| Crystal | Symmetry | Method | Modulus of elasticity in shear [GPa] | Young modulus [GPa] |
|---|---|---|---|---|
| BaPbAu₂Se₄ | I222, no. 23 | r²SCAN+rVV10 | 9 | 25 |
| NbCuAlH | P4/nmm, no. 129 | r2SCAN meta-GGA | 69 | 181 |